Simulation summary

FeCoMn$_2$ (space group Fm$\bar{3}$m, #225) by revPBE => N(E) within ~0.2 eV of E$_F$ 0.875 states/eV per atom, Fermi-surface average of v$_F$ 2.843 10⁵ m/s, spin polarization P close to the Fermi level 81.81 %, largest on-site spin moment 2.651 Bohr magnetons